[WC] NiLiMg₂ [P4/mmm], same cell size and shape as Mg₂PdNi: density of states within about 0.2 eV of the Fermi level = 0.469 states/eV per atom, largest spin moment on one atom = 0.000 μB
[PBEsol] NiAuTe [P4/nmm]: lowest optical phonon at the zone centre (negative if imaginary) = 35.99 cm⁻¹, resistivity from phonons at 300 K (in the basal plane) = 40.39 μΩ cm, resistivity from phonons at 300 K (along c) = 39.93 μΩ cm, electron-phonon coupling constant λ = 0.670, electrons' mean free path at 300 K = 3.437 nm